When a (001) slab of NaCl-type NaH (7.2 Å film) is calculated with r2SCAN, the distance between the top and bottom atomic planes of the slab is 4.793 angstrom.
When a Ge-for-As substitution (site 3 of 3) in Al6As5Sb (P-4m2) (1 in 20) is calculated with PBEsol, the energy of substitution is 1.74 eV.
When BaIn2O4 (Fd-3m) is calculated with LDA (remark: doubtful: it includes the strain energy of another functional's geometry), the enthalpy of formation is -2.14 eV per atom.
We ran HISS on a (110) slab of Fe2Ir (C2/m) (10.5 Å film) and found that its average DOS within approximately ±0.2 eV of the Fermi level is 0.271 states/eV per atom, its degree of spin polarisation around EF is -1.14 % and its max. atomic spin moment ms is 3.458 Bohr magnetons.
When Ca substituting for K in K2CuNiF6 (I4/mmm) (1 in 6) is calculated with PBEsol, the lattice parameter a is 5.662 angstrom, the lattice constant c is 8.002 angstrom, the ⟨dNN⟩ (dopant site, 12-fold coordination) is 2.726 angstrom and the relative change in mean atomic volume is 0.958 %.
We ran r2SCAN+rVV10 on a Pd-for-Al substitution (site 2 of 3) in Al4CO4 (Cmc21) (1 in 24) and found that its total spin moment per cell is 1 Bohr magnetons and its max. atomic spin moment ms is 0.587 Bohr magnetons.
When Mo2Re2S5Te3 (Pm) is calculated with rVV10, the volume is 21.2 Å3/atom.
We ran PBEsol on CdSiSb2 (I-42d) and found that its enthalpy of formation is 0.09 eV per atom.